First-principles data

We ran DFT-HSE06 on RbFeAs2O7 (space group P-1) and found that its maximum magnitude of the atomic-sphere moment μ(Fe) is 4.10 μ_B. When NbPd6In (space group P4/mmm) is calculated with DFT-r2SCAN, the Nb-4d N(EF) per eV per Nb atom is 0.36, the Pd-4d N(EF) per eV per Pd atom is 0.067, the In-5s N(EF) per eV per In atom is 0.018 and the In-5p N(EF) per eV per In atom is 0.32. We ran DFT-r2SCAN on CaYNi4Sn2 (space group P-6m2) and found that its incompressibility is 66 GPa. When Hg2SiO4 (space group Fddd) is calculated with r2SCAN+rVV10, the electron effective mass along the c axis is 0.27 mₑ, the electron effective mass along a is 0.54 mₑ and the me* along b is 0.75 mₑ.